DFT results

Al2Ru3Cr (Cmmm) was studied in WC, where its N(E) within ~0.4 eV of EF equals 0.639 states/eV per atom, its spin polarisation in the vicinity of the Fermi level equals 40.64 % and its largest atomic spin magnetic moment equals 1.166 Bohr magnetons.

Within DFT (LDA), Ti substituting for Si in CuSiO3 (Pmma) (25% Ti) (remark: not the ground state) is found to have a net spin magnetic moment per cell of 3.999 Bohr magnetons and a largest atomic spin magnetic moment of 0.607 Bohr magnetons.